We ran CCSD(T)//PBE0-D3(BJ) on the gas-phase reaction Si2Cl6 + HF → Si(SiCl3)FCl2 + HCl (remark: not checked against measurements; the barrier from the reactants' complex may be much higher) and found that its activation enthalpy at 298 K (one step, from separated reactants) is 112.0 kJ/mol. When the gas-phase reaction ZrCl3(OtBu) → ZrCl3(OH) + Me2C=CH2 is calculated with PBE0-D3(BJ) (remark: not checked against measurements), the activation enthalpy at 298 K (one step) is 192.5 kJ/mol and the activation entropy at 298 K and 1 bar (one step) is 11 J/(mol K). We ran r2SCAN-D4//ωB97X-D3(BJ) (ωB97X-V for some structures) on the addition WOCl4(g) + CH3OH(g) → W(CH3O)(OH)Cl4(g) (remark: not checked against measurements) and found that its activation enthalpy at 298 K (from separated reactants, singlet path) is 40.3 kJ/mol. When the gas-phase reaction InEt2(hmds) + HF → InEtF(hmds) + C2H6 (hmds: bis(trimethylsilyl)amido) is calculated with ωB97M(2)//PBE0-D3(BJ) (remark: not checked against measurements; the barrier from the reactants' complex may be much higher), the activation enthalpy at 298 K (one step, from separated reactants) is 17.6 kJ/mol.